Computed values

With LAK on r²SCAN geometries, we obtain for an O atom (bonded to 2 In and 1 Ga at 1.90 to 2.12 Å) in amorphous InGaO_x (In/Ga = 1/1) (quenched, defect-free, sample ID 6) (remark: such values missed their lab check; a learned potential made the glass) a ¹⁷O quadrupole coupling constant (C_Q) of 4.38 MHz.